hydroxylated monoclinic ZrO2(-111), with 4.5 bridging OH per nm², surface O atom (bonded to 3 Zr, and to S of the adsorbate; 0.7 Å below the adsorbate-free surface's top heavy atom) beside reacted SOCl2 (split into OS (on O and Zr), HCl (with H from the slab, on Zr) and Cl (on Zr)), coverage 0.75 per nm² / HSE06 ΔSCF on r2SCAN+rVV10 geometries (remark: its lab check passed, but had no case like this; other products may be lower) / core-level O 1s binding energy (from the vacuum level of the adsorbate-free surface, calibrated to one measured line): 536.72 eV / core-level O 1s binding-energy shift (relative to the substrate's own line): 2.09 eV
hydroxylated α-Al2O3(0001) surface with 15.3 bridging OH groups per nm², surface O atom (bonded to H and 2 Al, and to Ni of the adsorbate; donating 2 H bonds to O; level with the adsorbate-free surface's top heavy atom; one of 2 alike) beside the adsorbed product of the step O-H* + NiCp2 → O-Ni(C5H5)* + CpH, adsorbed at an areal density of 0.73/nm² / r2SCAN ΔSCF on r2SCAN+rVV10 geometries (remark: its lab check passed, but had no case like this; the product may have lower forms) / core-level O 1s binding energy (from the vacuum level of the adsorbate-free surface, calibrated to one measured line): 535.53 eV / core-level O 1s binding-energy shift (relative to the substrate's own line): 1.29 eV / initial-state part of the O 1s shift (relative to the substrate's own line): 0.92 eV / final-state (screening) part of the O 1s shift (relative to the substrate's own line): 0.37 eV
amorphous InGaZnO4 with a surface OH density of 6.9 nm⁻², surface O atom (bonded to Ga, and to Si of the adsorbate; 0.4 Å above the adsorbate-free surface's top heavy atom) beside the adsorbed product of the step O-SiCl3* + H2O → O-SiCl2(OH)* + HCl (earlier: SiCl4 binds at O-H and loses Cl as HCl), adsorbed at an areal density of 0.86/nm² / HSE06 ΔSCF on r2SCAN+rVV10 geometries (remark: its lab check passed, but had no case like this; one small patch, and a learned potential made the glass; the surface is metastable, as it has a lower form; the product may have lower forms) / core-level O 1s binding energy (from the vacuum level of the adsorbate-free surface, calibrated to one measured line): 536.31 eV / core-level O 1s binding-energy shift (relative to the substrate's own line): 1.78 eV
(101) surface of α-cristobalite SiO2 with OCH3 at a coverage of 4.9 nm⁻², surface O atom (bonded to Si, and to Al of the adsorbate; 1.3 Å below the adsorbate-free surface's top heavy atom) beside reacted AlMe2Cl (split into CH3AlCl (on O) and C2H6 (with CH3 from the slab, with no bond to the surface)), adsorbed at an areal density of 0.61/nm² / HSE06 ΔSCF on r2SCAN+rVV10 geometries (remark: its lab check passed, but had no case like this; other products may be lower) / core-level O 1s binding energy (from the vacuum level of the adsorbate-free surface, calibrated to one measured line): 535.65 eV / core-level O 1s binding-energy shift (relative to the substrate's own line): -1.15 eV